With MS-B86bl, we obtain for the (11-20) face of tantalum niobium carbide (TaNbC) (P3m1) (film thickness 6.2 Å) a work function of 3.23 eV.